Formula; Space group; Method; Result
monoclinic NaLiZnCl₄; Pc; r2SCAN+rVV10; "largest coupling of a longitudinal thickness vibration 26.6 %; largest longitudinal piezoelectric stress coefficient 0.51 C/m²; largest transverse coefficient e31,f of a clamped film 0.61 C/m²; largest harvesting figure e31,f²/ε 6.2 GPa; largest coupling of a shear thickness vibration 49.3 %"
orthorhombic SeO₂; Pmc2₁; r²SCAN; "largest coupling of a longitudinal thickness vibration 25.9 %; largest longitudinal piezoelectric strain coefficient 43.3 pC/N; largest longitudinal piezoelectric stress coefficient 0.87 C/m²; largest transverse coefficient e31,f of a clamped film 0.60 C/m²; largest longitudinal piezoelectric voltage coefficient 430.3 mV m/N; largest harvesting figure e31,f²/ε 2.8 GPa"
orthorhombic Li₂MoO₄; Pmn2₁; r2SCAN+rVV10; "largest coupling of a longitudinal thickness vibration 12.1 %; largest longitudinal piezoelectric strain coefficient 17.6 pC/N; largest longitudinal piezoelectric stress coefficient 0.54 C/m²; largest transverse coefficient e31,f of a clamped film 0.44 C/m²; largest longitudinal piezoelectric voltage coefficient 303.8 mV m/N; largest harvesting figure e31,f²/ε 3.6 GPa"
orthorhombic SrZn₂O₃; Cmc2₁; r²SCAN; "largest coupling of a longitudinal thickness vibration 7.9 %; largest longitudinal piezoelectric strain coefficient 16.4 pC/N; largest longitudinal piezoelectric stress coefficient 1.20 C/m²; largest transverse coefficient e31,f of a clamped film 1.42 C/m²; largest longitudinal piezoelectric voltage coefficient 123.4 mV m/N; largest harvesting figure e31,f²/ε 18.5 GPa"
rhombohedral KGeBr₃; R3c; r2SCAN+rVV10; "largest coupling of a longitudinal thickness vibration 46.5 %; largest longitudinal piezoelectric stress coefficient 0.91 C/m²"
cubic KBaIrH₆; F4̄3m; r²SCAN; "largest coupling of a longitudinal thickness vibration 0.2 %; largest longitudinal piezoelectric strain coefficient 2.7 pC/N; largest longitudinal piezoelectric stress coefficient 0.09 C/m²; largest longitudinal piezoelectric voltage coefficient 42.0 mV m/N; hydrostatic piezoelectric coefficient 0.0 pC/N; largest piezoelectric shear coefficient 4.8 pC/N"
LiBO2; Pca21; r²SCAN; "largest coupling of a longitudinal thickness vibration 3.3 %; largest longitudinal piezoelectric strain coefficient 3.5 pC/N; largest longitudinal piezoelectric stress coefficient 0.43 C/m²; largest transverse coefficient e31,f of a clamped film 0.86 C/m²; largest longitudinal piezoelectric voltage coefficient 70.0 mV m/N; largest harvesting figure e31,f²/ε 13.4 GPa"
orthorhombic Ba₄Ti₃O₁₀; Fmm2; r²SCAN; "largest coupling of a longitudinal thickness vibration 35.5 %; largest longitudinal piezoelectric strain coefficient 68.6 pC/N; largest longitudinal piezoelectric stress coefficient 4.79 C/m²; largest transverse coefficient e31,f of a clamped film 4.79 C/m²; largest longitudinal piezoelectric voltage coefficient 102.4 mV m/N; largest harvesting figure e31,f²/ε 35.4 GPa"
hexagonal La₃CuGeS₇; P6₃; r²SCAN; "largest coupling of a longitudinal thickness vibration 3.1 %; largest longitudinal piezoelectric strain coefficient 14.0 pC/N; largest longitudinal piezoelectric stress coefficient 0.67 C/m²; largest transverse coefficient e31,f of a clamped film 0.75 C/m²; largest longitudinal piezoelectric voltage coefficient 84.9 mV m/N; largest harvesting figure e31,f²/ε 3.7 GPa"
orthorhombic RbTaOCl₄; Pmn2₁; r2SCAN+rVV10; "largest coupling of a longitudinal thickness vibration 44.5 %; largest longitudinal piezoelectric strain coefficient 31.2 pC/N; largest longitudinal piezoelectric stress coefficient 2.44 C/m²; largest transverse coefficient e31,f of a clamped film 0.69 C/m²; largest longitudinal piezoelectric voltage coefficient 193.5 mV m/N; largest harvesting figure e31,f²/ε 6.4 GPa"
cubic Ba₂Sr₂Ti₃GeO₁₂; Pn3̄m; r²SCAN; "largest coupling of a longitudinal thickness vibration 22.7 %; largest longitudinal piezoelectric strain coefficient 67.0 pC/N; largest longitudinal piezoelectric stress coefficient 11.01 C/m²; largest transverse coefficient e31,f of a clamped film 8.76 C/m²; largest longitudinal piezoelectric voltage coefficient 26.5 mV m/N; largest harvesting figure e31,f²/ε 28.3 GPa"
triclinic Ca₇Mg₅Te₄O₂₄; P1; r²SCAN; "largest coupling of a longitudinal thickness vibration 0.7 %; largest longitudinal piezoelectric strain coefficient 2.8 pC/N; largest longitudinal piezoelectric stress coefficient 0.50 C/m²; largest transverse coefficient e31,f of a clamped film 0.66 C/m²; largest longitudinal piezoelectric voltage coefficient 20.5 mV m/N; largest harvesting figure e31,f²/ε 2.9 GPa"
zincblende LiF; F4̄3m; r2SCAN+rVV10; "largest coupling of a longitudinal thickness vibration 8.9 %; largest longitudinal piezoelectric strain coefficient 8.4 pC/N; largest longitudinal piezoelectric stress coefficient 0.62 C/m²; largest longitudinal piezoelectric voltage coefficient 193.4 mV m/N; hydrostatic piezoelectric coefficient 0.0 pC/N; largest piezoelectric shear coefficient 14.6 pC/N"
RbNa2O(OH); I4mm; r²SCAN; "largest coupling of a longitudinal thickness vibration 6.7 %; largest longitudinal piezoelectric strain coefficient 15.6 pC/N; largest longitudinal piezoelectric stress coefficient 0.55 C/m²; largest longitudinal piezoelectric voltage coefficient 169.0 mV m/N; hydrostatic piezoelectric coefficient 10.6 pC/N; largest piezoelectric shear coefficient 34.8 pC/N"
rhombohedral MgH₂; R3; r²SCAN; "largest coupling of a longitudinal thickness vibration 0.5 %; largest longitudinal piezoelectric strain coefficient 3.1 pC/N; largest longitudinal piezoelectric stress coefficient 0.16 C/m²; largest transverse coefficient e31,f of a clamped film 0.18 C/m²; largest longitudinal piezoelectric voltage coefficient 44.4 mV m/N; largest harvesting figure e31,f²/ε 0.5 GPa"
cubic Na₃PS₄; I4̄3m; r²SCAN; "largest coupling of a longitudinal thickness vibration 32.3 %; largest longitudinal piezoelectric stress coefficient 1.16 C/m²; hydrostatic piezoelectric coefficient 0.0 pC/N; largest coupling of a shear thickness vibration 89.5 %"
Li2BeCl4; Pmn21; r²SCAN; "largest coupling of a longitudinal thickness vibration 3.9 %; largest longitudinal piezoelectric strain coefficient 10.7 pC/N; largest longitudinal piezoelectric stress coefficient 0.22 C/m²; largest transverse coefficient e31,f of a clamped film 0.19 C/m²; largest longitudinal piezoelectric voltage coefficient 247.0 mV m/N; largest harvesting figure e31,f²/ε 0.9 GPa"
rhombohedral Rb₃TbCl₆; R3; r²SCAN; "largest coupling of a longitudinal thickness vibration 7.3 %; largest longitudinal piezoelectric stress coefficient 0.24 C/m²; largest transverse coefficient e31,f of a clamped film 0.20 C/m²; largest harvesting figure e31,f²/ε 0.7 GPa; hydrostatic piezoelectric coefficient 16.2 pC/N"
rhombohedral CsGeI₃; -; r2SCAN+rVV10; "largest coupling of a longitudinal thickness vibration 13.9 %; largest longitudinal piezoelectric strain coefficient 32.6 pC/N; largest longitudinal piezoelectric stress coefficient 0.74 C/m²; largest transverse coefficient e31,f of a clamped film 0.20 C/m²; largest longitudinal piezoelectric voltage coefficient 210.3 mV m/N; largest harvesting figure e31,f²/ε 0.2 GPa"
monoclinic BiGaO₃; Pm; r²SCAN; "largest coupling of a longitudinal thickness vibration 40.0 %; largest longitudinal piezoelectric stress coefficient 7.29 C/m²; hydrostatic piezoelectric coefficient 22.9 pC/N; largest coupling of a shear thickness vibration 82.6 %"
tetragonal PbTiO₃; P4mm; r²SCAN; "largest coupling of a longitudinal thickness vibration 50.2 %; largest longitudinal piezoelectric strain coefficient 105.5 pC/N; largest longitudinal piezoelectric stress coefficient 3.67 C/m²; largest transverse coefficient e31,f of a clamped film 2.62 C/m²; largest longitudinal piezoelectric voltage coefficient 282.7 mV m/N; largest harvesting figure e31,f²/ε 18.7 GPa"
orthorhombic Cs₂Pb₂ClF₅; Imm2; r2SCAN+rVV10; "largest coupling of a longitudinal thickness vibration 15.0 %; largest longitudinal piezoelectric stress coefficient 1.01 C/m²; hydrostatic piezoelectric coefficient 17.7 pC/N"
tetragonal Sr₂H₂IBr; P4mm; r2SCAN+rVV10; "largest coupling of a longitudinal thickness vibration 0.2 %; largest longitudinal piezoelectric strain coefficient 3.6 pC/N; largest longitudinal piezoelectric stress coefficient 0.10 C/m²; largest transverse coefficient e31,f of a clamped film 0.15 C/m²; largest longitudinal piezoelectric voltage coefficient 41.5 mV m/N; largest harvesting figure e31,f²/ε 0.3 GPa"
defect chalcopyrite CdAl2S4; I-4; r²SCAN; "largest coupling of a longitudinal thickness vibration 1.6 %; largest longitudinal piezoelectric strain coefficient 4.9 pC/N; largest longitudinal piezoelectric stress coefficient 0.31 C/m²; largest longitudinal piezoelectric voltage coefficient 71.0 mV m/N; hydrostatic piezoelectric coefficient 0.0 pC/N; largest piezoelectric shear coefficient 10.2 pC/N"